We ran DFT-r2SCAN on Mo impurity at the Σ7 (21-30)[0001] symmetric tilt grain boundary in hexagonal close-packed Ru (0.61 nm² per solute atom) (remark: not checked against measurements; the host has moments that may be an artifact) and found that its solute segregation energy at the as-cleaved fracture surface, no redistribution to more stable sites, relative to a substitutional site in bulk Ru (negative means attraction to the surface) is -0.09 eV.